Simulation summary

[PBEsol+DMFT] orthorhombic Fe2Co4Si3Ge (Pmm2): largest paramagnetic-state d-shell local moment at long times = 1.777 μB, maximum short-time (τ = 0) d-shell moment = 2.271 μB
[HSEsol] orthorhombic TiPdSi (Pnma): incompressibility = 195 GPa
[PET-OMat-S (machine-learned potential)] tetragonal Ag3BiO4 (I-42m) (remark: without LO-TO splitting): highest-frequency Γ mode without LO–TO splitting = 467 cm^-1
[DFT-r2SCAN] FeMn3Pt3 (P1) (remark: doubtful: it includes the strain energy of another functional's geometry): enthalpy of formation = -0.3 eV/atom
[DFT-r2SCAN] cubic Cs2KCrF6 (Fm-3m): Voigt–Reuss–Hill shear modulus = 20.52 GPa, VRH-averaged elastic modulus E = 52.75 GPa, elastic stiffness c11 = 79.61 GPa, elastic stiffness c12 = 21.56 GPa, elastic stiffness c44 = 16.23 GPa, maximum site-projected spin moment = 2.554 μB
[vdW-DF] rhombohedral Ga5As2Sb3 (R3m), biaxially strained by +1.5% in the (0001) plane, cell otherwise fixed: DOS near E_F (about ±0.2 eV) = 0.063 states/eV per atom, E(ε) − E(0) = 4.198 meV/atom, mean in-plane normal stress in the tension-positive convention = 1.431 GPa
[rev-vdW-DF2] rhombohedral C5N4 (R3c), biaxially strained by +3% in the (11-20) plane (remark: doubtful): CBM effective mass = 2.35 m_e
[DFT (LDA)] tetragonal MgMn2B2 (I4/mmm): enthalpy of formation = -0.2 eV/atom
[DFT (LDA)] orthorhombic FeAu2In (Pmmm): DOS near E_F (about ±0.4 eV) = 0.816 states/eV per atom, Voigt–Reuss–Hill shear modulus = 42.60 GPa, VRH-averaged elastic modulus E = 117.2 GPa, maximum zone-centre vibrational frequency of the computational cell = 183.1 cm^-1, maximum site-projected spin moment = 2.453 μB, magnetocrystalline anisotropy energy per unit volume (positive values favor an easy axis) = 2.493 MJ/m³
[HSE06+BSE] hexagonal RbScS2 (P63/mmc), using the CsScS2 cell parameters: E_b^exc of the direct-exciton ground state = 0.488 eV, energy of the first bright exciton = 2.943 eV, RI at 589 nm (incl. excitons) = 2.611
[vdW-DF3-opt1] Pd5P (Cmme): volume per atom = 15 Å³/atom
[DFT (LDA)] monoclinic NaCuIn2Se2Te2 (C2): harmonic average of the effective mass of holes over crystal directions = 0.149 m_e
[DFT-PBEsol] orthorhombic Fe4Co4PtNi (Amm2), at p = 10 GPa: unit-cell edge length a = 3.484 Å, cell parameter along the b axis = 3.521 Å, c = 17.49 Å, ρ_calc = 11.04 g/cc, mean NN distance = 2.436 Å, shortest bond length from Fe to its first coordination sphere = 2.409 Å
[DFT (LDA)] cubic Li2PtF6 (lithium hexafluoroplatinate(IV)) (Fm-3m): enthalpy of formation = -2.1 eV/atom
[DFT-r2SCAN] orthorhombic YZn2AlGa (P2221): ρ_calc = 5.823 g/cc, mean NN distance = 2.597 Å, unit-cell edge length a = 5.774 Å, cell parameter along the b axis = 10.83 Å, c = 5.769 Å
[DFT-PBEsol] rhombohedral Ir4As4Te3Se (R3): harmonic average of the effective mass of holes over crystal directions = 0.339 m_e